Calculated properties

beryllium phosphide BeP$_2$ (I4$_1$/amd) | HSE06 | computed minimum vertical gap between the valence and conduction bands 0.40 eV
α-B | r²SCAN | computed minimum vertical gap between the valence and conduction bands 2.04 eV [experiment: B (amorphous): smallest direct gap = 1.38 eV (film, from spectral dependence of imaginary permittivity, optical constants)]
sodium gold selenide NaAuSe (Cmcm) | r²SCAN (remark: without LO-TO splitting) | top zone-centre optical mode 228 cm-1
Ge$_3$P$_2$ (Imma) | r²SCAN | computed band gap 0.89 eV
iron indium nitride Fe$_3$InN (Pm$\bar{3}$m) | r²SCAN | magnetization M 0.00 μ_B/atom
cesium lithium oxide CsLiO (Cmce) | r2SCAN+rVV10 | E$_f$ -1.57 eV/atom
Al$_3$B$_4$N (P3m1) | r²SCAN | E$_f$ -0.34 eV/atom
cesium thorium oxide Cs$_2$ThO$_3$ (P6$_3$/mcm) | HSE06 | computed band gap 3.72 eV
Cd$_5$B$_3$O$_9$Br (Cm) | r²SCAN | E$_f$ -1.82 eV/atom
potassium silver selenide KAg$_5$Se (P4/nmm) | r2SCAN+rVV10 | V/N 20.3 A^3/atom
rubidium gold sulfide RbAuS$_2$ (P4/mbm) | r2SCAN+rVV10 | E$_f$ -0.70 eV/atom
MgCl$_2$O$_4$ (P2$_1$/m) | r2SCAN+rVV10 | V/N 14.8 A^3/atom